{"formula": "baddeleyite-type HfO2", "case": "Si dopant on a Hf site, C1 geometry, q = +1", "xc": "HSE06 at r²SCAN's lattice", "average Si–O bond length over 3 bonds to the defect Si [Å]": 1.736}
{"formula": "otherwise H-covered Ge(110)", "case": "band of the Ge-H stretch of GeH bonded to three Ge (2 modes per cell) at the reacting site after the step PH3(g) → PH2* + H* (at two bonded surface atoms (bare Ge and bare Ge)), 1.4 nm² cell", "xc": "r²SCAN+rVV10", "remark": "not checked against measurements; this method's intensities are noisy on Si and Ge, and weak ones by twofold or more; the product may have lower forms", "per-cell infrared absorption intensity for light polarized normal to the surface [km/mol]": 26}
{"formula": "3-atom tin nucleus on the clean GaN(10-10) surface", "case": "most stable structure that is 3D or stands on the surface", "xc": "r²SCAN+rVV10", "minimum Sn-Sn interatomic distance in the cluster [Å]": 2.66, "nearest-neighbor distance to a surface N atom [Å]": 2.17, "net Bader charge of the cluster [e]": 0.44, "net Hirshfeld spin moment of the cluster [μ_B]": 0.0, "cluster–substrate binding energy excluding the relaxation of the detached cluster (positive = bound) [eV]": 3.28}
{"formula": "Si2N2O (amorphous, surface groups per nm²: 1.7 NH2, 3.4 OH, 3.4 NH)", "case": "etch step (*NH)2(*O)Si(OH) + HF(g) → (*NH)2(*O)SiF + H2O(g) (HF replacing OH), Si site, starting coordination 2 O (1.62, 1.66 Å) + 2 N (1.70, 1.73 Å), rupture of the 1.62 Å bond, lateral cell area 1.18 nm²", "xc": "r²SCAN+rVV10", "remark": "not checked against measurements; one patch of a glass that a learned potential made; one site of one small amorphous model; the surface is metastable, as it has a lower form", "energy change on adsorption of the intact reactant (negative if bound) [eV]": -0.67}
{"formula": "gas-phase dissociation Mo(NtBu)H2 → MoH2 + NtBu", "xc": "B2GP-PLYP-D3(BJ)//ωB97X-D3(BJ)", "remark": "not checked against measurements", "BDE at 0 K [eV]": 4.80}
{"formula": "SiBr2CH3* → SiBrCH3* + Br* on C49 TiSi2(021) (Si-terminated, a < c < b setting)", "xc": "rev-vdW-DF2", "remark": "not checked against measurements", "Δ_rE for separately adsorbed species [eV]": -0.65}
{"formula": "4H-SiC", "case": "vacancy-Cl pair (V_Si–Cl_C), 4H polytype, charge +2, spin 3/2, on the hexagonal site of Si and the quasi-cubic site of C, about Cs symmetry, nucleus: Si with 4 C at 1.85 to 1.89 Å, 1.85 Å from the atom with the most spin, mean of 2 alike", "xc": "PBEsol on HSE06 geometries", "remark": "a state with opposed spins is lower; the ground state is unsure; the isotropic part lacks core polarization", "isotropic hyperfine constant a(²⁹Si) [MHz]": 8.30, "axial spin-dipolar term b of the ²⁹Si A-tensor (A∥ = a_iso + 2b) [MHz]": 0.06}
{"formula": "polar o-phase HfO2 (Pca2_1) doped with Sc on 6.25% of cation sites, with 1.56% of the O sites vacant for charge compensation and a further 3.12% vacant uncompensated", "case": "stress-free, Hf30Sc2O61 SQS supercell, one configuration", "xc": "r²SCAN+rVV10", "remark": "not checked against measurements", "mean static relative permittivity at constant strain": 21.1, "mean high-frequency relative permittivity": 5.07, "static k value along the long a-axis at fixed strain": 18.9, "ε_22(0), electronic plus ionic, at fixed strain": 22.3, "κ along the polar axis c (static, fixed strain)": 22.3}
{"formula": "amorphous In-Ga-Zn oxide (In:Ga:Zn = 4:2:3)", "case": "In atom (neighbours O at 2.08, 2.13, 2.15, 2.24 and 2.26 Å; nearest metal Zn at 3.05 Å; 5.62 Å from the defect) at an O vacancy (charge +1; the missing O was bonded to 2 In and 2 Zn; nearest metals In at 2.0 Å, Zn at 2.2 Å, Zn at 2.6 Å, In at 3.2 Å and In at 3.5 Å)", "xc": "HSE06 on r²SCAN geometries", "remark": "not checked against measurements; a learned potential made the glass; it may ionize in a larger cell; this method's Ga and In couplings were 30 to 70% too small in two measured radicals; the isotropic part lacks core polarization; this form is never the stable one in HSE06", "¹¹⁵In isotropic hyperfine coupling constant [MHz]": 413, "¹¹⁵In hyperfine coupling tensor principal component (smallest in magnitude) [MHz]": 401, "principal hyperfine parameter A_ii of ¹¹⁵In (second largest in magnitude) [MHz]": 402, "largest-magnitude principal value of the ¹¹⁵In hyperfine tensor [MHz]": 437}
{"formula": "zero-bias MIM junction of FE Hf0.5Zr0.5O2(111) (Pca2_1) with Ru(0001) on both sides", "case": "6 cation planes thick, ordered alloy, hcp Ru strained to fit the film, abrupt single-domain model, polarization counted from cubic fluorite, with Al in place of all the outermost cations and 1/2 O removed for each outermost cation at its top interface, polarized away from the top interface", "xc": "r²SCAN+rVV10", "remark": "not checked against measurements", "out-of-plane polarization ratio P_mid-film/P_bulk [%]": 103}
{"formula": "bare Ru(0001)", "case": "reaction Hf(NMe2)4 → C8H23HfN4* + H* (by C-H scission; Hf(NMe2)4 = tetrakis(dimethylamido)hafnium) at a full inhibitor layer of (dimethylamino)trimethylsilane (bound by SiMe3(NMe2) → SiC5H14N* + ½ H2; 1.9 per nm²), 1.57 nm² cell", "xc": "r²SCAN+rVV10", "remark": "the inhibitors move aside, over an unknown barrier", "transition-state C–H distance (reacting atoms) [Å]": 1.72, "transition-state H–Ru distance (reacting atoms) [Å]": 1.70, "transition-state C–Ru distance (reacting atoms) [Å]": 2.57}
{"formula": "clean W(110) surface", "case": "reaction HfCl4 → HfCl3* + Cl* at a full inhibitor layer of 1-hexene (bound by BuCHCH2 → C6H11* + ½ H2; 3.4 per nm²), less one molecule per cell,, supercell area of 1.48 nm²", "xc": "rev-vdW-DF2//r²SCAN+rVV10", "remark": "not checked against measurements; the inhibitors move aside, over an unknown barrier; the top may be a constrained point on the way into the layer", "energy of the transition state with respect to the separated reactants [eV]": -0.34, "inhibitor-induced shift in transition-state energy (inhibited minus uninhibited surface, each at its best site) [eV]": 2.28}